Relaxed structures from a DFT study of Ni on Ga's site at the P core of the Lomer edge dislocation in GaP (F-43m)

They can include metastable forms and reference structures, such as a clean host or a free molecule. Learned potentials proposed many of the starting structures, and made any amorphous part.

The defect in the dipole's cell (Ga279NiP280, charge -2, net moment 1 μB), relaxed in r2SCAN:
560
Lattice="19.1433 -19.3605 -1.9294 19.1434 19.3605 1.9258 0 0 15.4207" pbc="T T T"
P 29.352 -4.607 -0.158
Ga 19.172 -17.302 -0.004
P 17.371 -15.864 -0.002
P 21.188 -15.919 -0.003
Ga 19.664 -11.77 -0.002
Ga 23.502 -11.802 -0.003
Ga 15.91 -11.676 -0.003
Ga 12.147 -11.516 -0.003
P 25.496 -10.456 -0.005
P 21.599 -10.387 -0.004
P 10.208 -10.261 -0.002
P 14.078 -10.266 -0.002
P 17.822 -10.34 -0.002
Ga 8.295 -6.419 -0.002
Ga 12.121 -6.418 -0.002
Ga 15.875 -6.313 -0.002
Ga 19.603 -6.22 -0.004
Ga 23.477 -6.197 -0.007
Ga 27.45 -6.088 -0.01
Ga 31.254 -6.089 -0.009
P 10.208 -5.165 -0.002
P 6.459 -5.028 -0.002
P 13.956 -5.028 -0.002
P 17.66 -4.843 -0.003
P 21.476 -4.828 -0.005
P 25.375 -4.771 -0.015
P 33.328 -4.772 -0.015
Ga 8.997 -1.192 -0.002
Ga 11.418 -1.192 -0.002
Ga 5.326 -0.791 -0.001
Ga 15.089 -0.791 -0.003
Ga 1.47 -0.713 -0.002
Ga 18.946 -0.713 -0.004
Ga 22.836 -0.668 -0.011
Ga 35.867 -0.667 -0.012
Ga 29.352 -3.292 1.836
P 18.786 -18.648 1.924
Ga 21.401 -14.553 1.925
Ga 17.588 -14.51 1.925
P 23.409 -13.202 1.924
P 19.547 -13.139 1.925
P 15.835 -13.001 1.925
Ga 10.208 -8.97 1.926
Ga 14.07 -8.973 1.925
Ga 17.828 -8.999 1.925
Ga 21.61 -8.995 1.923
Ga 25.499 -9.02 1.923
Ga 29.351 -9.029 1.926
P 8.273 -7.709 1.926
P 12.142 -7.709 1.926
P 15.948 -7.629 1.925
P 19.694 -7.593 1.924
P 23.538 -7.612 1.921
P 27.422 -7.566 1.914
Ga 10.208 -3.885 1.925
Ga 6.576 -3.718 1.926
Ga 13.84 -3.718 1.925
Ga 17.469 -3.484 1.924
Ga 21.296 -3.452 1.92
Ga 25.243 -3.377 1.907
Ga 33.461 -3.378 1.907
P 8.452 -2.432 1.926
P 11.964 -2.432 1.925
P 4.918 -2.131 1.926
P 15.497 -2.13 1.925
P 19.286 -2.066 1.923
P 23.15 -2.034 1.919
P 35.553 -2.034 1.918
P 27.16 -1.935 1.901
P 31.544 -1.936 1.901
Ga 7.862 1.832 1.926
Ga 12.554 1.832 1.925
Ga 3.889 2.013 1.926
Ga 16.527 2.013 1.925
Ga 20.388 2.059 1.923
Ga 24.169 2.112 1.916
Ga 34.535 2.112 1.914
Ga 27.7 2.552 1.909
Ga 31.002 2.551 1.909
P 10.208 2.984 1.926
P 5.993 3.329 1.926
P 14.423 3.329 1.925
P 18.371 3.441 1.925
P 22.189 3.495 1.926
P 25.759 3.761 1.923
P 32.943 3.761 1.923
P 29.352 4.103 1.921
Ga 8.274 7.421 1.926
Ga 12.142 7.421 1.926
Ga 16.057 7.558 1.925
Ga 19.896 7.59 1.925
Ga 23.649 7.685 1.924
Ga 27.413 7.844 1.924
P 10.208 8.882 1.925
P 14.063 8.904 1.924
P 17.961 8.972 1.925
P 21.737 9.021 1.925
P 25.482 9.094 1.925
Ga 23.684 13.048 1.924
Ga 19.957 13.14 1.924
Ga 16.083 13.163 1.922
P 18.083 14.532 1.923
P 21.899 14.517 1.924
Ga 23.464 -6.208 3.849
Ga 27.391 -6.137 3.844
Ga 31.312 -6.137 3.844
P 25.364 -4.774 3.846
P 33.339 -4.774 3.846
P 29.352 -4.666 3.833
Ga 22.841 -0.676 3.847
Ga 35.862 -0.676 3.846
Ga 26.794 -0.601 3.832
Ga 31.91 -0.601 3.832
P 24.662 0.783 3.848
P 34.042 0.783 3.846
P 28.231 1.284 3.848
P 30.472 1.282 3.848
Ga 25.661 5.081 3.849
Ga 33.041 5.08 3.849
Ga 29.352 5.349 3.847
P 16.021 11.748 3.85
P 12.138 11.794 3.844
Ga 18.264 15.909 3.849
Ga 19.168 -17.305 3.852
P 17.364 -15.87 3.852
P 21.185 -15.921 3.852
Ga 19.663 -11.771 3.852
Ga 23.499 -11.805 3.852
Ga 15.909 -11.677 3.853
Ga 12.146 -11.517 3.853
P 25.494 -10.46 3.85
P 21.598 -10.388 3.851
P 10.208 -10.261 3.853
P 14.076 -10.267 3.853
P 17.821 -10.34 3.852
Ga 8.295 -6.418 3.853
Ga 12.121 -6.418 3.853
Ga 15.875 -6.313 3.853
Ga 19.6 -6.222 3.851
P 10.208 -5.165 3.853
P 6.459 -5.027 3.854
P 13.957 -5.027 3.853
P 17.66 -4.843 3.852
P 21.475 -4.829 3.85
Ga 8.997 -1.192 3.853
Ga 11.419 -1.192 3.853
Ga 5.323 -0.792 3.853
Ga 15.092 -0.791 3.852
Ga 1.465 -0.716 3.853
Ga 18.951 -0.716 3.851
P 7.427 0.513 3.853
P 12.989 0.513 3.853
P 3.52 0.665 3.854
P 16.896 0.665 3.852
P 20.773 0.712 3.851
Ga 10.208 4.453 3.854
Ga 6.155 4.715 3.854
Ga 14.261 4.714 3.853
Ga 18.159 4.808 3.853
Ga 21.972 4.85 3.853
P 8.249 5.968 3.853
P 12.167 5.968 3.853
P 16.15 6.158 3.853
P 20.013 6.221 3.853
P 23.724 6.36 3.852
P 27.421 6.562 3.851
P 31.282 6.563 3.851
Ga 14.06 10.34 3.852
Ga 17.95 10.365 3.852
Ga 21.731 10.362 3.852
Ga 25.489 10.387 3.852
P 23.611 11.731 3.852
P 19.865 11.768 3.852
Ga 22.09 15.876 3.852
P 20.273 17.295 3.851
P 18.786 -18.648 5.781
Ga 21.4 -14.554 5.779
Ga 17.587 -14.51 5.779
P 23.408 -13.204 5.779
P 19.547 -13.139 5.779
P 15.835 -13.001 5.78
Ga 10.208 -8.97 5.781
Ga 14.07 -8.973 5.78
Ga 17.828 -8.999 5.78
Ga 21.607 -8.997 5.779
Ga 25.492 -9.027 5.779
P 8.273 -7.709 5.781
P 12.142 -7.709 5.78
P 15.948 -7.629 5.78
P 19.693 -7.592 5.78
P 23.536 -7.613 5.779
P 27.42 -7.569 5.779
Ga 10.208 -3.885 5.781
Ga 6.576 -3.718 5.781
Ga 13.84 -3.718 5.78
Ga 17.47 -3.484 5.78
Ga 21.295 -3.454 5.78
Ga 25.236 -3.383 5.779
Ga 33.467 -3.384 5.779
Ga 29.352 -3.251 5.779
P 8.452 -2.432 5.781
P 11.964 -2.432 5.781
P 4.917 -2.131 5.781
P 15.498 -2.131 5.78
P 19.288 -2.067 5.78
P 23.151 -2.035 5.779
P 35.552 -2.035 5.778
P 27.158 -1.935 5.779
P 31.546 -1.935 5.779
Ga 7.86 1.831 5.781
Ga 12.556 1.831 5.78
Ga 3.886 2.012 5.781
Ga 16.53 2.012 5.78
Ga 20.392 2.056 5.78
Ga 24.179 2.106 5.78
Ga 34.525 2.107 5.778
Ga 27.702 2.558 5.779
Ga 31 2.557 5.779
P 10.208 2.982 5.78
P 5.991 3.328 5.781
P 14.425 3.328 5.78
P 18.374 3.439 5.78
P 22.195 3.49 5.78
P 25.76 3.763 5.779
P 32.942 3.762 5.779
P 29.352 4.108 5.779
Ga 8.271 7.416 5.782
Ga 12.145 7.415 5.781
Ga 16.06 7.555 5.781
Ga 19.897 7.589 5.78
Ga 23.65 7.684 5.779
Ga 27.414 7.843 5.779
P 10.208 8.876 5.781
P 14.065 8.901 5.78
P 17.961 8.972 5.78
P 21.738 9.021 5.779
P 25.483 9.093 5.779
Ga 23.684 13.048 5.779
Ga 19.959 13.139 5.779
Ga 16.096 13.152 5.778
P 18.085 14.532 5.779
P 21.899 14.517 5.78
Ga 19.171 -17.302 7.709
P 17.371 -15.864 7.706
P 21.188 -15.92 7.707
Ga 19.663 -11.771 7.707
Ga 23.5 -11.805 7.706
Ga 15.91 -11.677 7.708
Ga 12.146 -11.516 7.708
P 25.494 -10.46 7.708
P 21.598 -10.388 7.707
P 10.208 -10.261 7.708
P 14.077 -10.267 7.708
P 17.822 -10.34 7.708
Ga 8.295 -6.418 7.709
Ga 12.121 -6.418 7.708
Ga 15.875 -6.313 7.708
Ga 19.6 -6.222 7.708
Ga 23.464 -6.208 7.709
Ga 27.391 -6.137 7.714
Ga 31.312 -6.137 7.714
P 10.208 -5.165 7.708
P 6.459 -5.027 7.709
P 13.957 -5.027 7.708
P 17.66 -4.843 7.708
P 21.475 -4.829 7.709
P 25.364 -4.774 7.712
P 33.339 -4.774 7.712
P 29.352 -4.666 7.725
Ga 8.997 -1.192 7.709
Ga 11.419 -1.192 7.708
Ga 5.323 -0.792 7.709
Ga 15.092 -0.792 7.708
Ga 1.465 -0.716 7.71
Ga 18.951 -0.716 7.709
Ga 22.841 -0.676 7.712
Ga 35.862 -0.676 7.711
Ga 26.794 -0.601 7.726
Ga 31.91 -0.601 7.725
P 7.427 0.513 7.709
P 12.989 0.513 7.708
P 3.52 0.665 7.71
P 16.896 0.665 7.708
P 20.773 0.712 7.708
P 24.662 0.783 7.712
P 34.042 0.783 7.71
P 28.23 1.284 7.71
P 30.472 1.282 7.71
Ga 10.208 4.451 7.708
Ga 6.154 4.713 7.708
Ga 14.262 4.713 7.708
Ga 18.159 4.807 7.708
Ga 21.972 4.85 7.707
Ga 25.661 5.081 7.709
Ga 33.041 5.08 7.709
Ga 29.352 5.349 7.71
P 8.248 5.966 7.708
P 12.167 5.966 7.708
P 16.151 6.156 7.708
P 20.013 6.221 7.707
P 23.724 6.36 7.707
P 27.421 6.562 7.707
P 31.282 6.562 7.707
Ga 10.208 10.323 7.708
Ga 14.067 10.333 7.708
Ga 17.952 10.363 7.708
Ga 21.731 10.362 7.707
Ga 25.49 10.387 7.707
P 16.023 11.747 7.708
P 23.611 11.731 7.707
P 12.14 11.791 7.708
P 19.866 11.768 7.707
Ga 18.264 15.906 7.708
Ga 22.089 15.876 7.707
P 20.271 17.294 7.707
P 18.794 -18.645 9.636
Ga 21.402 -14.552 9.635
Ga 17.59 -14.508 9.635
P 23.41 -13.202 9.635
P 19.549 -13.137 9.635
P 15.836 -13 9.635
Ga 10.208 -8.97 9.636
Ga 14.07 -8.974 9.635
Ga 17.829 -8.999 9.635
Ga 21.61 -8.995 9.635
Ga 25.499 -9.02 9.635
Ga 29.351 -9.029 9.632
P 8.273 -7.709 9.636
P 12.142 -7.709 9.636
P 15.949 -7.629 9.635
P 19.694 -7.593 9.636
P 23.538 -7.612 9.638
P 27.422 -7.566 9.644
Ga 10.208 -3.885 9.636
Ga 6.576 -3.718 9.636
Ga 13.84 -3.718 9.636
Ga 17.469 -3.484 9.636
Ga 21.296 -3.452 9.639
P 8.452 -2.432 9.636
P 11.963 -2.432 9.636
P 4.918 -2.131 9.637
P 15.497 -2.13 9.636
P 19.286 -2.066 9.637
P 23.15 -2.034 9.64
P 35.553 -2.034 9.639
Ga 7.862 1.831 9.636
Ga 12.554 1.831 9.636
Ga 3.888 2.013 9.637
Ga 16.528 2.013 9.635
Ga 20.388 2.058 9.636
Ga 24.168 2.112 9.643
Ga 34.535 2.112 9.642
Ga 27.7 2.552 9.649
Ga 31.002 2.551 9.649
P 10.208 2.982 9.636
P 5.993 3.329 9.636
P 14.423 3.328 9.636
P 18.371 3.441 9.635
P 22.189 3.496 9.634
P 25.759 3.762 9.635
P 32.943 3.76 9.635
P 29.351 4.103 9.637
Ga 8.271 7.416 9.635
Ga 12.144 7.416 9.635
Ga 16.06 7.555 9.635
Ga 19.897 7.589 9.635
Ga 23.649 7.684 9.635
Ga 27.413 7.844 9.635
P 10.208 8.876 9.636
P 14.065 8.901 9.637
P 17.961 8.972 9.636
P 21.737 9.021 9.635
P 25.482 9.094 9.634
Ga 23.684 13.048 9.635
Ga 19.959 13.138 9.636
Ga 16.096 13.152 9.639
P 18.085 14.532 9.637
P 21.899 14.517 9.635
Ga 25.243 -3.377 9.651
Ga 33.461 -3.378 9.651
Ga 29.351 -3.291 9.722
P 27.16 -1.935 9.657
P 31.544 -1.936 9.657
Ga 19.174 -17.3 11.563
P 17.374 -15.862 11.563
P 21.191 -15.918 11.562
Ga 19.664 -11.77 11.563
Ga 23.502 -11.802 11.562
Ga 15.911 -11.676 11.563
Ga 12.146 -11.516 11.563
P 25.496 -10.456 11.563
P 21.599 -10.387 11.563
P 10.208 -10.261 11.563
P 14.078 -10.267 11.563
P 17.822 -10.34 11.563
Ga 8.295 -6.419 11.564
Ga 12.121 -6.419 11.563
Ga 15.875 -6.313 11.563
Ga 19.602 -6.22 11.563
Ga 23.477 -6.197 11.565
Ga 27.45 -6.088 11.568
Ga 31.253 -6.089 11.568
P 10.208 -5.165 11.564
P 6.459 -5.028 11.564
P 13.956 -5.028 11.563
P 17.66 -4.843 11.563
P 21.476 -4.829 11.565
P 25.375 -4.772 11.573
P 33.328 -4.772 11.573
Ga 8.996 -1.193 11.564
Ga 11.418 -1.192 11.563
Ga 5.326 -0.791 11.564
Ga 15.089 -0.791 11.563
Ga 1.47 -0.713 11.566
Ga 18.946 -0.713 11.564
Ga 22.836 -0.668 11.57
Ga 35.867 -0.668 11.569
Ga 26.784 -0.626 11.63
Ga 31.918 -0.627 11.63
P 7.429 0.513 11.564
P 12.987 0.513 11.563
P 3.524 0.666 11.565
P 16.891 0.666 11.563
P 20.765 0.715 11.563
P 24.652 0.793 11.565
P 34.052 0.793 11.564
P 28.23 1.268 11.568
P 30.473 1.267 11.567
Ga 10.208 4.453 11.563
Ga 6.156 4.715 11.564
Ga 14.26 4.715 11.563
Ga 18.157 4.809 11.563
Ga 21.97 4.853 11.562
Ga 25.66 5.081 11.563
Ga 33.042 5.08 11.563
Ga 29.352 5.351 11.563
P 8.249 5.968 11.564
P 12.166 5.968 11.564
P 16.148 6.158 11.564
P 20.011 6.223 11.562
P 23.723 6.361 11.562
P 27.419 6.563 11.562
P 31.283 6.563 11.561
Ga 14.06 10.34 11.564
Ga 17.95 10.365 11.564
Ga 21.73 10.362 11.562
Ga 25.489 10.387 11.562
P 16.021 11.748 11.567
P 23.611 11.731 11.562
P 12.138 11.794 11.574
P 19.865 11.768 11.563
Ga 18.264 15.909 11.567
Ga 22.09 15.876 11.564
P 20.273 17.294 11.564
P 29.351 -4.606 11.716
P 18.794 -18.645 13.49
Ga 21.403 -14.551 13.49
Ga 17.59 -14.507 13.49
P 23.411 -13.201 13.49
P 19.549 -13.137 13.491
P 15.836 -13 13.491
Ga 10.208 -8.97 13.491
Ga 14.07 -8.973 13.491
Ga 17.829 -8.999 13.491
Ga 21.612 -8.993 13.49
Ga 25.505 -9.013 13.49
Ga 29.351 -9.018 13.49
P 8.273 -7.709 13.491
P 12.142 -7.709 13.491
P 15.949 -7.629 13.491
P 19.694 -7.593 13.49
P 23.539 -7.611 13.49
P 27.423 -7.559 13.489
Ga 10.208 -3.885 13.491
Ga 6.577 -3.718 13.492
Ga 13.838 -3.718 13.491
Ga 17.467 -3.484 13.49
Ga 21.294 -3.446 13.49
Ga 25.28 -3.334 13.489
Ga 33.424 -3.335 13.489
Ni 29.353 -3.159 13.49
P 8.452 -2.433 13.491
P 11.963 -2.432 13.491
P 4.921 -2.13 13.492
P 15.495 -2.13 13.491
P 19.282 -2.065 13.49
P 23.145 -2.032 13.49
P 27.24 -1.997 13.489
P 31.464 -1.997 13.489
P 35.558 -2.033 13.489
Ga 7.863 1.832 13.492
Ga 12.553 1.832 13.491
Ga 3.89 2.014 13.492
Ga 16.526 2.014 13.49
Ga 20.385 2.06 13.49
Ga 24.164 2.114 13.49
Ga 34.54 2.115 13.489
Ga 27.702 2.555 13.489
Ga 30.999 2.552 13.489
P 10.208 2.984 13.492
P 5.995 3.33 13.492
P 14.421 3.33 13.491
P 18.368 3.442 13.491
P 22.186 3.498 13.49
P 25.758 3.761 13.489
P 32.943 3.76 13.489
P 29.352 4.107 13.489
Ga 8.274 7.421 13.491
Ga 12.142 7.421 13.491
Ga 16.057 7.558 13.491
Ga 19.895 7.59 13.491
Ga 23.648 7.685 13.49
Ga 27.413 7.844 13.489
P 10.208 8.882 13.492
P 14.063 8.904 13.492
P 17.96 8.973 13.492
P 21.737 9.021 13.49
P 25.482 9.094 13.49
Ga 23.684 13.048 13.49
Ga 19.957 13.14 13.491
Ga 16.083 13.163 13.494
P 18.083 14.532 13.493
P 21.899 14.517 13.491
Ga 26.785 -0.627 15.348
Ga 31.918 -0.627 15.348
P 7.429 0.513 15.419
P 12.987 0.513 15.418
P 3.524 0.666 15.419
P 16.891 0.666 15.418
P 20.765 0.715 15.417
P 24.652 0.792 15.415
P 34.052 0.793 15.414
P 28.23 1.268 15.411
P 30.473 1.267 15.411
Ga 10.208 4.454 15.419
Ga 6.157 4.716 15.419
Ga 14.259 4.716 15.419
Ga 18.156 4.809 15.418
Ga 21.969 4.853 15.418
Ga 25.66 5.081 15.415
Ga 33.042 5.08 15.415
Ga 29.352 5.351 15.416
P 8.25 5.97 15.419
P 12.166 5.97 15.419
P 16.148 6.159 15.419
P 20.01 6.223 15.419
P 23.723 6.361 15.418
P 27.419 6.563 15.417
P 31.283 6.563 15.417
Ga 14.054 10.348 15.419
Ga 17.948 10.367 15.419
Ga 21.73 10.362 15.418
Ga 25.489 10.387 15.417
P 16.02 11.749 15.419
P 23.611 11.731 15.418
P 12.137 11.802 15.419
P 19.865 11.768 15.418
Ga 18.265 15.915 15.418
Ga 22.092 15.877 15.418
P 20.278 17.295 15.418
